DFT results

(001)-oriented monoclinic HfO2 after surface hydroxylation (7.6 × 10¹⁴ OH/cm² in bridging sites), surface Hf atom (bonded to 6 O, and to O of the adsorbate; 1.0 Å below the adsorbate-free surface's top heavy atom) beside reacted acetylacetone (enol) (split into C5H7O2 (on Hf) and H (on O)), adsorbate coverage of 0.95 per nm² by r2SCAN ΔSCF on r2SCAN+rVV10 geometries (remark: its lab check passed, but had no case like this; other products may be lower; less sure for a transition metal in a compound) => ΔEB(Hf 4f7/2) relative to the substrate line 0.32 eV, Hf 4f7/2 initial-state shift vs. the substrate line 0.20 eV, relaxation contribution to the Hf 4f7/2 chemical shift with respect to the substrate peak 0.12 eV
(0001) face of low quartz (α-SiO2), terminated by geminal silanols at 9.7 per nm², Hf atom (bonded to 4 Cl, and to 2 O of the surface) of intact adsorbed HfCl4, adsorbate coverage of 0.70 per nm² by r2SCAN ΔSCF on r2SCAN+rVV10 geometries (remark: not checked against measurements; less sure for a transition metal in a compound) => Hf 4f7/2 CLS relative to Hf coordinated to 4 Cl in an isolated HfCl4 molecule -1.37 eV, initial-state contribution to the Hf 4f7/2 core-level shift relative to Hf bonded to 4 Cl in gas-phase HfCl4 -0.60 eV, final-state relaxation contribution to the Hf 4f7/2 chemical shift from hafnium bonded to 4 chlorine atoms in the free HfCl4 molecule -0.77 eV
Si(100)-(2×1), with one OH and one H on each dimer, and every OH on the same side of the row, Hf atom (bonded to 4 Br, and to O of the surface) of intact adsorbed HfBr4, coverage 0.85 per nm² by HSE06 ΔSCF on r2SCAN+rVV10 geometries (remark: not checked against measurements; less sure, as electrons probably drifted into a level that the hole pulls down; less sure for a transition metal in a compound) => Hf 4f7/2 CLS relative to Hf coordinated to 4 Br in an isolated HfBr4 molecule -2.00 eV